Computed values

Compound	Method	Remark	E$_{th}$ (thermochemical, 0 K) [eV]
gas-phase dissociative ionization e⁻ + disilazane → SiH3NHSiH2 + H⁺ + 2 e⁻	r2SCAN-D4//ωB97X-D3(BJ)	not checked against measurements	17.27